the gas-phase protolysis Ir(CH2CHCHCH2)Cp + N2H4 → Ir(CH2CHCHCH2)(NH2NH) + CpH was studied in ωB97X-D3(BJ), where its entropy of reaction at 298 K and 1 bar equals 19.5 J/(mol K) and its ΔZPVE from reactants to products equals -4.2 kJ mol⁻¹. Within r2SCAN with semicore states, an O atom (bonded to 2 In and 1 Ga at 1.81 to 2.03 Å) in amorphous InGaO_x (In/Ga = 1/1) (non-defective cell, melt-quench realization 7) (remark: such values missed their lab check; a learned potential made the glass) is found to have a C_Q(¹⁷O) of 4.90 MHz. β-Si3N4(0001) carrying OH at 6.0 per nm² and NH at 6.0 per nm², with 4.0 OH per nm² converted to Br (1.50 nm^2 surface supercell) was studied in HSE06//r2SCAN+rVV10 (remark: the starting surface has a lower form), where its vacuum level shift relative to the unmodified surface, referenced to the electrostatic potential deep in the slab equals -0.19 eV. Si on Y's site in cubic Y2O3 (space group Ia-3) (charge +2, spin 1/2, on the Y site with 6 O at a mean 2.28 Å, about C1 symmetry, nucleus: Y with 6 O at 2.21 to 2.53 Å, 2.34 Å from the atom with the most spin) was studied in DFT-HSE06 (remark: the isotropic part lacks core polarization), where its A_iso(⁸⁹Y) equals 5.43 MHz and its ⁸⁹Y uniaxial hyperfine constant (A∥ − a_iso)/2 equals 0.14 MHz. a dangling bond on a Ge atom back-bonded to two Ge and one Si, near the interface between SiO2 and unstrained Si0.25Ge0.75(001) (0.5 Å into the Si0.25Ge0.75 from interface 2, total charge 0, reaction: Ge-H → H in one of that atom's back bonds) was studied in HISS (remark: one path at one site in one model; the same calculation in HSE06 missed its lab check), where its ETS − EIS equals 1.63 eV. Within DD-PBE0 on HSE06 geometries, a S-on-O substitution next to a Ti-on-Hf substitution in monoclinic hafnium dioxide (space group P21/c) (charge -2, spin 1, on the O site with 3 Hf at a mean 2.08 Å, about C1 symmetry, nucleus: Hf with 6 O at 2.02 to 2.29 Å and 1 S at 2.51 Å, 3.46 Å from the atom with the most spin) (remark: hardly checked against measurements for such a metal; the isotropic part lacks core polarization) is found to have an isotropic hyperfine coupling constant of ¹⁷⁷Hf of 9.66 MHz and a dipolar ¹⁷⁷Hf hyperfine coupling constant T (A∥ = a_iso + 2T) of 0.26 MHz. Within CCSD(T)//ωB97X-D3(BJ), the bimolecular gas-phase addition step CH3OH + OsO4 → OsO3(CH3O)(OH) (remark: not checked against measurements; its basis overbinds saddles with such heavy atoms, so the barrier is probably too low) is found to have a H(TS) − H(separated reactants) at 298 K on the singlet (S = 0) surface of 95.2 kJ mol⁻¹. Within RPBE on r2SCAN geometries, Y diffusion via vacancies in hexagonal hafnium diboride (space group P6/mmm) (Hf-site substitutional–vacancy pair, vacancy also on the Hf site) (remark: the same calculation in r2SCAN missed its lab check; may not be converged with the cell's size) is found to have an Ea for diffusion at constant cv of 6.41 eV. SiHI2 adsorbed on Si-terminated NbSi2(10-12) precovered with 7.8 CH3O per nm² (1.53 nm² cell) was studied in RPBE//rev-vdW-DF2 (remark: the same calculation in rev-vdW-DF2 missed its lab check on clean surfaces; the surface itself rearranges; includes a transfer of charge that depends on the cell, and is probably overstated; an adsorbed state may be short-lived; it binds differently on the clean surface), where its coverage-induced change in adsorption energy from the clean surface (positive if weaker) equals 1.01 eV. An O atom (bonded to 3 Ga at 1.80 to 1.94 Å) in amorphous In-Ga-Zn oxide (In:Ga:Zn = 1:2:1) (defect-free, quenched sample 6) was studied in LAK on r2SCAN geometries (remark: such values missed their lab check; a learned potential made the glass), where its C_Q(¹⁷O) equals 4.66 MHz. [NiBr2(H2O)4]⁰(aq) (octahedral, spin multiplicity 3) was studied in B3LYP-D4/C-PCM with 12 explicit outer waters, where its average nickel–bromine bond length equals 2.632 Å, its ⟨r(Ni–OH2)⟩ equals 2.110 Å, its number of solute–H···OH₂ hydrogen bonds to the outer waters equals 8 and its number of solute–outer water hydrogen bonds with the solute as acceptor equals 8. Within r2SCAN+rVV10, the band of the rock of CH3 bonded to C (mixed with the C-C stretch of CH2 bonded to C and Si; wag of CH2 bonded to C and Si; one mode per cell) at the reacting site after the step O-H* + Si(nPr)Cl3 → O-Si(nPr)Cl2* + HCl on amorphous SiO2 with 4.1 OH per nm² (1.5 nm² cell) (remark: not checked against measurements; one small patch, and a learned potential made the glass; the product may have lower forms) is found to have an IR band intensity per simulation cell (electric field along the surface normal) of 2.2 km/mol. Within DFT-r2SCAN, an Au-on-Zn substitution in zinc-blende ZnSe (overall spin moment 2 μB when the defect charge is +1, 1 μB when it is 0) (remark: such values missed their lab check) is found to have a ħω_eff, charge state q = +1, along the +1/0 configuration coordinate of 7 meV, an energy released on relaxing charge state 0 from the equilibrium geometry of charge state +1 to its own of 0.12 eV, a SHR in charge state 0, from the geometry of charge state +1 of 12, a ħω_eff, charge state q = 0, along the +1/0 configuration coordinate of 7 meV and an emission bandwidth at 0 K for electron capture by a center of charge +1 of 0.11 eV. the oxidation of the Si–C bond in low-k OSG (modeled as a Si(OSiH3)2(OH)-CH3 cluster) by H2O2 in water (stepwise oxidation mechanism, 3 additional explicit waters, etchant concentration 1 mol/L) was studied in PBE0-D3(BJ)/SMD//B3LYP-D4 (remark: this method missed its lab check; the change with temperature is unreliable), where its log10 of the pseudo-first-order Eyring rate constant per bond in s⁻¹ at 80 °C and 1 mol/L etchant equals -12.9. Within RPBE ΔSCF on r2SCAN+rVV10 geometries, a C atom (bonded to H, O and 2 C; one of 4 alike) of intact adsorbed Hf(OiPr)4 on clean (110) surface of molybdenum (adsorbed at a surface density of 0.65 × 10¹⁴ per cm²) (remark: its lab check passed, but had no case like this) is found to have a C 1s binding energy (referenced to the Fermi level, calibrated to one measured line) of 286.34 eV. An In atom (bonded to 5 O and 1 H; to 5 O without the defect; 2.04 Å from the defect) at interstitial H (charge -1; as H on metal; nearest metals Zn at 1.7 Å, In at 2.0 Å, Zn at 2.5 Å, In at 3.1 Å and In at 3.3 Å) in amorphous InZnO_x (In/Zn = 2/1) was studied in HSE06 on r2SCAN geometries (remark: such values missed their lab check, which had only other elements; a learned potential made the glass; usually not the lowest form at this charge; includes a lasting rearrangement of the glass), where its ¹¹⁵In quadrupolar coupling constant C_Q equals 153 MHz.